First-principles data

amorphous form of InGaZnO₄, O atom (bonded to 1 In, 1 Ga and 1 Zn; 2.52 Å from the defect) at interstitial H (charge +1; as a hydroxyl; nearest metals Ga at 2.4 Å, Zn at 2.5 Å, Zn at 2.7 Å, Zn at 2.8 Å and Ga at 2.9 Å) by LAK on r²SCAN geometries (remark: such values missed their lab check; a learned potential made the glass; includes a lasting rearrangement of the glass) -> C_Q(¹⁷O) 5.04 MHz